Calculated properties

* an O vacancy near the interface of orthorhombic Hf0.5Zr0.5O2(100) on amorphous Al2O3, 0.0 Å into the amorphous Al2O3 from interface 1, total charge 0, reaction: among the atoms of the O vacancy + H2, a step that breaks Al-H and Al-H and forms Zr-H and Hf-H: HSE06 (remark: one path at one site in one model; the products have a lower arrangement; not checked against measurements) ΔE = E_final − E_initial 0.13 eV
* Cu in Fm-3m, Al solute–vacancy exchange jump into a neighboring Cu site, jump vector (0, 0.5, 0.5) in fractional coordinates, jump length 2.53 Å: r²SCAN (remark: not checked against measurements) migration energy E_m 0.66 eV